First-principles data

An O atom (bonded to 4 In; 3.28 Å from the defect) at an O vacancy (charge +2; the missing O was bonded to 1 In and 2 Zn; nearest metals In at 2.2 Å, Zn at 2.3 Å, Zn at 2.5 Å, In at 3.2 Å and In at 3.7 Å) in amorphous In-Zn oxide (In:Zn = 5:1) was studied in DFT (r2SCAN) (remark: such values missed their lab check; a learned potential made the glass), where its quadrupole coupling C_Q of ¹⁷O equals 3.14 MHz and its field-gradient asymmetry η equals 0.76. An O atom (bonded to 1 In and 2 Ga; 2.94 Å from the defect) at interstitial H (charge +1; as a hydroxyl; nearest metals Ga at 2.4 Å, Zn at 2.5 Å, In at 2.6 Å, In at 2.8 Å and Zn at 3.4 Å) in In-Ga-Zn oxide (amorphous, 1:4:1 metal atomic ratio) was studied in LAK on r²SCAN geometries (remark: such values missed their lab check; a learned potential made the glass), where its quadrupole coupling C_Q of ¹⁷O equals 4.50 MHz. Within DFT (r2SCAN), an O atom (bonded to 2 Ga and 1 Zn; 3.51 Å from the defect) at interstitial H (charge -1; as a hydroxyl; nearest metals Ga at 2.5 Å, Ga at 2.5 Å, Ga at 2.6 Å, Ga at 3.0 Å and Ga at 3.1 Å) in amorphous Ga-Zn oxide (Ga:Zn = 2:1) (remark: such values missed their lab check; a learned potential made the glass; metals trap two of the electrons; includes a lasting rearrangement of the glass) is found to have a quadrupole coupling C_Q of ¹⁷O of 5.92 MHz and a field-gradient asymmetry η of 0.26. An O atom (bonded to 2 Ga and 1 Zn at 1.83 to 2.03 Å) in In-Ga-Zn oxide (amorphous, 2:3:1 metal atomic ratio) (sample 3, generated by quenching, no defect introduced) was studied in LAK on r²SCAN geometries (remark: such values missed their lab check; a learned potential made the glass), where its quadrupole coupling C_Q of ¹⁷O equals 5.36 MHz. An O atom (bonded to 3 In; 3.15 Å from the defect) at an O vacancy (charge +2; the missing O was bonded to 3 In; nearest metals In at 2.0 Å, In at 2.5 Å, In at 3.4 Å, In at 3.5 Å and In at 3.7 Å) in amorphous In-Zn oxide (In:Zn = 2:1) was studied in LAK on r²SCAN geometries (remark: such values missed their lab check; a learned potential made the glass), where its quadrupole coupling C_Q of ¹⁷O equals 4.81 MHz. Within LAK on r²SCAN geometries, an O atom (bonded to 1 In and 2 Ga at 1.83 to 2.22 Å) in amorphous In-Ga-O with In:Ga = 1:2 (sample 4, generated by quenching, no defect introduced) (remark: such values missed their lab check; a learned potential made the glass) is found to have a quadrupole coupling C_Q of ¹⁷O of 3.71 MHz. Within LAK on r²SCAN geometries, an O atom (bonded to 2 Ga and 1 Zn; 3.53 Å from the defect) at an O vacancy (charge +2; the missing O was bonded to 3 In and 1 Zn; nearest metals In at 2.2 Å, In at 2.4 Å, In at 2.4 Å, Zn at 2.9 Å and Ga at 3.5 Å) in In-Ga-Zn oxide (amorphous, 2:1:1 metal atomic ratio) (remark: such values missed their lab check; a learned potential made the glass; includes a lasting rearrangement of the glass) is found to have a quadrupole coupling C_Q of ¹⁷O of -4.77 MHz. Within LAK on r²SCAN geometries, an O atom (bonded to 1 Ga and 2 Zn; 2.67 Å from the defect) at an O vacancy holding one H (charge -1; as H on metal; the missing O was bonded to 1 Ga and 2 Zn; nearest metals Zn at 1.5 Å, Zn at 2.1 Å, Ga at 2.7 Å, Ga at 2.9 Å and Ga at 3.4 Å) in amorphous Ga-Zn-O with Ga:Zn = 1:1 (remark: such values missed their lab check; a learned potential made the glass; metals trap two of the electrons) is found to have a quadrupole coupling C_Q of ¹⁷O of 4.66 MHz. An O atom (bonded to 4 Zn at 1.92 to 2.10 Å) in amorphous Ga-Zn-O with Ga:Zn = 1:2 (sample 6, generated by quenching, no defect introduced) was studied in LAK on r²SCAN geometries (remark: such values missed their lab check; a learned potential made the glass), where its quadrupole coupling C_Q of ¹⁷O equals 3.57 MHz. An O atom (bonded to 3 Ga; 3.80 Å from the defect) at an O vacancy (charge 0; the missing O was bonded to 3 Ga; nearest metals Ga at 1.5 Å, Ga at 1.7 Å, Ga at 1.9 Å, Ga at 3.6 Å and Ga at 3.6 Å) in amorphous In-Ga-O with In:Ga = 1:5 was studied in DFT (r2SCAN) (remark: such values missed their lab check; a learned potential made the glass), where its quadrupole coupling C_Q of ¹⁷O equals 5.23 MHz and its field-gradient asymmetry η equals 0.45. An O atom (bonded to 3 In and 1 Zn; to 3 In without the defect; 3.00 Å from the defect) at an O vacancy (charge +2; the missing O was bonded to 3 In and 1 Zn; nearest metals In at 2.5 Å, In at 2.6 Å, Zn at 2.7 Å, In at 2.9 Å and In at 3.4 Å) in amorphous In-Ga-Zn oxide (In:Ga:Zn = 3:1:1) was studied in DFT (r2SCAN) (remark: such values missed their lab check; a learned potential made the glass), where its quadrupole coupling C_Q of ¹⁷O equals -4.79 MHz and its field-gradient asymmetry η equals 0.62. An O atom (bonded to 2 In and 2 Zn; to 2 In and 1 Zn without the defect; 3.90 Å from the defect) at interstitial H (charge -1; as H on metal; nearest metals Zn at 1.6 Å, In at 1.8 Å, Zn at 2.3 Å, Zn at 3.3 Å and In at 3.4 Å) in amorphous In-Zn-O with In:Zn = 1:2 was studied in DFT (r2SCAN) (remark: such values missed their lab check; a learned potential made the glass; usually not the lowest form at this charge), where its quadrupole coupling C_Q of ¹⁷O equals 3.08 MHz and its field-gradient asymmetry η equals 0.73. An O atom (bonded to 2 Ga and 1 Zn; 3.47 Å from the defect) at an O vacancy holding two H (charge 0; as two H on metals; the missing O was bonded to 2 Ga and 1 Zn; nearest metals Ga at 1.7 Å, Ga at 1.9 Å, Zn at 2.0 Å, Ga at 3.0 Å and Ga at 3.2 Å) in amorphous Ga-Zn-O with Ga:Zn = 5:1 was studied in HSE06 on r²SCAN geometries (remark: such values missed their lab check; a learned potential made the glass), where its quadrupole coupling C_Q of ¹⁷O equals -5.70 MHz. Within LAK on r²SCAN geometries, an O atom (bonded to 4 Zn; 2.76 Å from the defect) at interstitial H (charge -1; as H on metal; nearest metals Zn at 1.6 Å, Zn at 1.7 Å, Zn at 2.4 Å, Zn at 2.5 Å and In at 3.1 Å) in amorphous In-Zn-O with In:Zn = 1:5 (remark: such values missed their lab check; a learned potential made the glass; usually not the lowest form at this charge; the sign means little, as η is near 1) is found to have a quadrupole coupling C_Q of ¹⁷O of 0.88 MHz. An O atom (bonded to 3 In and 1 Zn; 2.72 Å from the defect) at an O vacancy with one H 3.5 Å away (charge -1; as H on metal; the missing O was bonded to 1 Ga and 3 Zn; the metals nearest to the vacant site are Zn at 1.5 Å, Ga at 1.7 Å, Zn at 2.0 Å, In at 3.3 Å and Ga at 3.5 Å) in In-Ga-Zn oxide (amorphous, 3:2:1 metal atomic ratio) was studied in LAK on r²SCAN geometries (remark: such values missed their lab check; a learned potential made the glass; metals trap two of the electrons, and in HSE06 such forms are almost never as stable as charge +1), where its quadrupole coupling C_Q of ¹⁷O equals -2.73 MHz. Within DFT (r2SCAN), an O atom (bonded to 3 In and 1 Zn; 3.64 Å from the defect) at interstitial H (charge -1; as a hydroxyl; nearest metals Ga at 2.5 Å, Zn at 2.5 Å, Zn at 2.6 Å, Ga at 2.7 Å and In at 2.9 Å) in amorphous In-Ga-Zn oxide (In:Ga:Zn = 1:3:2) (remark: such values missed their lab check; a learned potential made the glass; metals trap two of the electrons, and in HSE06 such forms are almost never as stable as charge +1; includes a lasting rearrangement of the glass) is found to have a quadrupole coupling C_Q of ¹⁷O of -1.67 MHz and a field-gradient asymmetry η of 0.24.